Simulation summary

| compound | case | theory | remark | result |
|---|---|---|---|---|
| free-standing (100) slab of polar orthorhombic (Pca21) Hf0.5Zr0.5O2 with 6 cation layers | polar axis c, Hf and Zr in alternate planes, 1×2 cell, bare, doped with 1 Ti for Hf per 51 Å² cell, dopants in the middle layers | PBEsol on r2SCAN+rVV10 geometries | not checked against measurements; the doped film is only metastable | energy to dissolve rutile TiO2 in the host and precipitate monoclinic HfO2 0.006 eV per Ti |
| M-phase (P21/c) ZrO2 (-111) film with 6 layers of metal ions and vacuum on both sides | bare, doped with 1 Ti for Zr per 44 Å² cell, dopants in the outermost cation layer | r2SCAN+rVV10 | not checked against measurements | energy to dissolve rutile TiO2 in the host and precipitate monoclinic ZrO2 0.226 eV per Ti; change in vacuum-level discontinuity on dopant incorporation (surface near the dopants minus remote surface) 0.20 eV |
| M-phase (P21/c) HfO2 (-111) film with 6 layers of metal ions and vacuum on both sides | bare, doped with 1 Ti for Hf per 44 Å² cell, dopants in the outermost cation layer | r2SCAN+rVV10 | not checked against measurements | energy to dissolve rutile TiO2 in the host and precipitate monoclinic HfO2 0.052 eV per Ti; change in vacuum-level discontinuity on dopant incorporation (surface near the dopants minus remote surface) 0.15 eV |